With HSE06 hybrid DFT, we obtain for a Si atom (bonded to 3 O at 1.64 Å and 1 Si at 2.41 Å; 1.4 Å from the defect's centre; 2.6 Å into the amorphous SiO2 from the interface at the Si face (0001) of 4H-SiC) at an O vacancy (charge +2; 2.7 Å into the amorphous SiO2 from the interface at the Si face (0001) of 4H-SiC) in a stack of SiO2 on the {0001} faces of 4H-SiC (remark: one small model of the interface) a Si IAO charge (ground state) of 1.36 e. Calculations on a Si atom (bonded to 3 Si at 2.33 to 2.38 Å; 0.0 Å from the defect's centre; 0.9 Å into the Si from the interface) at a Si dangling bond (backed by three Si) (charge 0; spin moment 1 μB; 0.9 Å into the Si from the interface) in a stack of (001)Si/SiO2 structure at 1.5% equibiaxial compressive strain with HSE06 hybrid DFT (remark: one small model of the interface) yield a Si IAO charge (ground state) of -0.01 e. Calculations on a Si atom (bonded to 4 O at 1.60 to 1.64 Å; 7.4 Å from the defect's centre; 1.5 Å into the amorphous SiO2 from the other interface) at interstitial H (charge +1; 5.7 Å into the amorphous SiO2 from the interface) in a stack of bilayer of a-HfO2 on top of a-SiO2 with HSE06 hybrid DFT (remark: one small model of the interface) yield a Si IAO charge (ground state) of 1.82 e. Calculations on a Si atom (bonded to 3 O at 1.60 to 1.62 Å and 1 N at 1.69 Å; 4.2 Å from the defect's centre; 0.4 Å into the amorphous SiO2 from the interface) at interstitial O (charge 0; 0.5 Å into the amorphous Si3N4 from the interface) in a stack of SiO2/Si3N4 interface with HSE06 hybrid DFT (remark: one small model of the interface) yield a Si IAO charge (ground state) of 1.73 e. Calculations on a Si atom (bonded to 1 F at 1.68 Å, 1 O at 1.69 Å, 2 Si at 2.47 to 2.61 Å and 1 Ge at 2.47 Å; bonded to the added F; 0.1 Å into the amorphous SiO2 from the Si0.75Ge0.25/SiO2 interface at the channel's upper face) at an O vacancy with added F (charge -1; 0.6 Å into the amorphous SiO2 from the Si0.75Ge0.25/SiO2 interface at the channel's upper face) in a stack of HfO2/SiO2 on strained Si0.75Ge0.25(001) lattice-matched in plane to Si with HSE06 hybrid DFT (remark: one small model of the interface; the alloy is an ordered stand-in) yield a Si IAO charge (ground state) of 0.93 e. Calculations on a Si atom (bonded to 1 H at 1.44 Å and 3 O at 1.60 to 1.64 Å; bonded to the added H; 3.0 Å into the amorphous SiO2 from the interface) at interstitial H (charge -1; 2.5 Å into the amorphous SiO2 from the interface) in a stack of bilayer of a-ZrO2 on top of a-SiO2 with HSE06 hybrid DFT (remark: one small model of the interface) yield a Si IAO charge (ground state) of 1.55 e.